Computed values

Within r2SCAN+rVV10, Mg2PbI6 in P-3m1 is found to have a lowest optical phonon frequency ω_opt(Γ) of 13 cm^-1 and a max. Gamma-point phonon frequency (incl. LO/TO splitting) of 275 cm^-1.